Q: What does HSE06 give for Cl substituting for O in Ba6Ge2O (P21/c) (1 in 4)?
A: The total spin magnetic moment of the cell is 1 μB and the maximum atom-resolved spin moment is 0.041 μB.

Task: estimate the r2SCAN result for the (010) facet of YCuO3 (Pbcm, #57) (slab thickness = 12.1 Å).
Answer: valence band maximum below the vacuum level 5.62 eV